When O diffusion along the Σ5 (001) twist grain boundary in fcc Rh is calculated with RPBE (remark: the same calculation in r2SCAN missed its lab check), the activation energy including any defect formation (along [310]) is 1.03 eV, the activation energy including any defect formation (along [-130]) is 1.03 eV, the activation energy in the easiest direction minus the bulk's is -0.30 eV and the activation energy in the easiest direction minus the bulk's, plus the segregation energy is -1.57 eV.
When the reaction MoO2Br* + H2 → MoHO2* + HBr on β-Si3N4(0001) with 6.0 OH and 6.0 NH per nm², carrying the product of O-H* + MoO2Br2 → O-MoO2Br* + HBr (1.50 nm² supercell) is calculated with r2SCAN+rVV10 (remark: the reference surface relaxed to a lower form; the slab has a lower form), the length of the new Mo-H bond in the product is 1.71 Å.
We ran rev-vdW-DF2//r2SCAN+rVV10 on the etch step (*O)2SiF2 + H2S(g) → (*O)SiF2(SH) + *OH (H2S breaking the Si-O back bond; once the site has reacted with 1 HF) on low-cristobalite SiO2(101) carrying 4.9 single silanol (≡Si–OH) sites per nm² (1.63 nm² surface cell) (remark: r2SCAN+rVV10 missed its lab check on barriers; a higher saddle may lie on the way) and found that its activation barrier (from the adsorbed state) is 1.66 eV, its transition-state energy (relative to the separated reactants) is 1.17 eV and its reverse barrier is 0.76 eV.
When an O atom (bonded to 4 In; 3.21 Å from the defect) at interstitial H (charge -1; as a hydroxyl; nearest metals In at 2.6 Å, In at 2.6 Å, Zn at 2.7 Å, In at 2.7 Å and Zn at 2.7 Å) in amorphous In-Zn mixed oxide with a molar In-to-Zn ratio of 1:1 is calculated with r2SCAN meta-GGA (remark: not checked against measurements; a learned potential made the glass; the structure isn't a minimum in HSE06; it may ionize in a larger cell; metals trap two of the electrons, and in HSE06 such forms are almost never as stable as charge +1; includes a lasting rearrangement of the glass; without the cell's charged background, about 0.2 eV higher per unit of positive charge; with the core hole its sign may differ), the initial-state O 1s binding-energy shift (relative to its element's mean in the defect-free film) is -0.23 eV and the initial-state O 1s binding-energy shift (relative to the same atom without the defect) is -0.57 eV.